Computed values

Crystal & Symmetry & Functional & Result \\
\hline
SrCaSn₂Cl₈ & #2 & r2SCAN+rVV10 & E_hull 58 meV/atom; cohesion energy 3.79 eV/atom; density 3.05 g cm⁻³; DFT+SOC formation energy -1.985 eV/atom \\
Ta6Cr5Al & Immm & r2SCAN meta-GGA & B 206 GPa \\
Ca₂MnTiO₆ & #87 & r2SCAN+U & formation energy -3.00 eV/atom \\
Bi₂NpMoO₈ & #65 & r2SCAN meta-GGA & volume per atom 15.0 Å3/atom \\
BaEuAg₂Se₂F₂ & #99 & r2SCAN meta-GGA & PDOS(EF) of silver 4d orbitals per eV per atom of Ag 0.001; PDOS(EF) of barium 5d orbitals per eV per atom of Ba 0.001; PDOS(EF) of europium 5d orbitals per eV per atom of Eu 0.005; PDOS(EF) of europium 4f orbitals per eV per atom of Eu 1.15; PDOS(EF) of selenium 4p orbitals per eV per atom of Se 0.004; PDOS(EF) of fluorine 2p orbitals per eV per atom of F 0.002 \\
Sc₂Pd₂Ge₃ & #63 & r2SCAN meta-GGA & formation energy -0.77 eV/atom \\
Ti2NbRu & P4/mmm & r2SCAN meta-GGA & unscreened Drude plasma energy 5.08 eV; smallest principal Drude plasma energy ħω_p 3.62 eV; lowest volume plasmon energy Ep 10.46 eV; solar-weighted absorptance of an optically thick sample 39 %; luminous transmittance T_lum for a 10 nm thin film 15 %; hyperbolic bandwidth 0.00 eV \\
chromium(III) tetraphosphate & #14 & r2SCAN+U & VB effective density of states at 300 K 6.5e+20 cm⁻³; energy separation to the next valence band of the same spin 0.00 eV; E_VBM − E_VBM(opposite spin) 0.88 eV \\
CuAsOSe & P21 & r2SCAN meta-GGA & average volume of copper atoms by Bader partitioning 14.1 Å3; average volume of arsenic atoms by Bader partitioning 18.2 Å3; average volume of oxygen atoms by Bader partitioning 15.4 Å3; average volume of selenium atoms by Bader partitioning 26.8 Å3 \\
Ti₄GeAsN₂ & #187 & r2SCAN meta-GGA & R at λ = 450 nm 53 %; R at λ = 550 nm 54 %; R at λ = 633 nm 56 %; R at λ = 650 nm 55 % \\
CuMgP2O7 & C2 & r2SCAN meta-GGA & K/G 2.09; longitudinal sound velocity vL 7.36 km s⁻¹; shear-wave speed cs 3.98 km s⁻¹; mean sound velocity vm 4.44 km s⁻¹; T_Debye 600 K; κL,min 1.8 W/m·K \\
P-phase NaNbO3 & Pbcm & r2SCAN meta-GGA & electron m* (∥ c) 0.38 mₑ; electron effective mass along b 0.94 mₑ; effective electron mass in the a direction 0.98 mₑ \\
Ba2Cu6P5 & I4/mmm & r2SCAN meta-GGA & hyperbolic bandwidth 0.00 eV; ⟨ε2^inter⟩ (800–2500 nm) 18 \\
RbBeTiTe3 & P21/m & r2SCAN+rVV10 & volume per atom 30.2 Å3/atom \\
MgCr2Ge4O12 & C2 & r2SCAN+U & average volume of magnesium atoms by Bader partitioning 5.1 Å3; average volume of chromium atoms by Bader partitioning 7.9 Å3; average volume of germanium atoms by Bader partitioning 7.6 Å3; average volume of oxygen atoms by Bader partitioning 14.4 Å3 \\
Hf4FeCo3 & I4/mmm & r2SCAN meta-GGA & NN Hf–Co separation 2.73 Å; NN Hf–Fe separation 2.73 Å \\